First-principles data

## BeZn<sub>2</sub>P<sub>2</sub> (space group P1, #1)
r2SCAN results
density: 4.05 g/cm³
energy above competing phases: 25 meV/atom
cohesive energy: 2.97 eV/atom

## L12 Zr<sub>3</sub>Al
r2SCAN results
density: 5.95 g/cm³
energy above competing phases: -11 meV/atom
cohesive energy: 5.48 eV/atom
states at Fermi level: 0.68 per eV per atom
measured: density 5.971 g/cm³ (X-ray density)

## Zr<sub>13</sub>Be<sub>4</sub>B<sub>22</sub> (space group P-6, #174)
r2SCAN results
density: 5.82 g/cm³
energy above competing phases: 5 meV/atom
cohesive energy: 6.73 eV/atom
states at Fermi level: 0.20 per eV per atom

## Be<sub>2</sub>SiC<sub>2</sub> (space group P4<sub>2</sub>/nmc, #137)
r²SCAN+rVV10 results
density: 2.85 g/cm³
energy above competing phases: 187 meV/atom
cohesive energy: 5.72 eV/atom

## YGa3 (space group Pm-3m)
r2SCAN results
density: 6.46 g/cm³
energy above competing phases: 53 meV/atom
cohesive energy: 3.70 eV/atom
states at Fermi level: 0.43 per eV per atom

## Fe5Co4Al (space group P4/mmm)
r2SCAN results
density: 7.74 g/cm³
energy above competing phases: 47 meV/atom
cohesive energy: 4.79 eV/atom
states at Fermi level: 0.39 per eV per atom

## MnFe<sub>5</sub>Rh<sub>2</sub> (space group Pn-3m, #224)
r2SCAN results
density: 8.70 g/cm³
energy above competing phases: 90 meV/atom
cohesive energy: 4.79 eV/atom
states at Fermi level: 0.61 per eV per atom

## RbBeNbO<sub>4</sub> (space group P31c, #159)
r2SCAN results
density: 3.66 g/cm³
energy above competing phases: 63 meV/atom
cohesive energy: 5.93 eV/atom

## Ti<sub>6</sub>AgIn (space group Amm2, #38)
r2SCAN results
density: 5.92 g/cm³
energy above competing phases: 81 meV/atom
cohesive energy: 4.21 eV/atom
states at Fermi level: 0.71 per eV per atom

## Ti<sub>6</sub>SnN<sub>3</sub> (space group Cmc2<sub>1</sub>, #36)
r2SCAN results
density: 5.71 g/cm³
energy above competing phases: 82 meV/atom
cohesive energy: 5.87 eV/atom
states at Fermi level: 0.45 per eV per atom

## YB<sub>2</sub>C<sub>2</sub> (space group P4/mbm, #127)
r2SCAN results
density: 4.38 g/cm³
cohesive energy: 6.88 eV/atom
states at Fermi level: 0.182 per eV per atom

## tau-Co<sub>20</sub>Al<sub>3</sub>B<sub>6</sub>
r2SCAN results
density: 7.83 g/cm³
energy above competing phases: 34 meV/atom
cohesive energy: 5.11 eV/atom
states at Fermi level: 0.86 per eV per atom

## pyrite-type SiN<sub>2</sub>
r2SCAN results
density: 4.26 g/cm³
energy above competing phases: 375 meV/atom
cohesive energy: 5.37 eV/atom

## α-yttrium trialuminide
r2SCAN results
density: 3.59 g/cm³
energy above competing phases: -27 meV/atom
cohesive energy: 4.19 eV/atom
states at Fermi level: 0.34 per eV per atom
measured: YAl3 (hexagonal, high-temperature): density 3.6 g/cm³

## TaOs4Al3 (space group Pmma)
r2SCAN results
density: 14.80 g/cm³
energy above competing phases: 161 meV/atom
cohesive energy: 6.80 eV/atom
states at Fermi level: 0.27 per eV per atom

## RhPtBe<sub>4</sub> (space group F222, #22)
revTPSS results
density: 9.19 g/cm³
states at Fermi level: 0.24 per eV per atom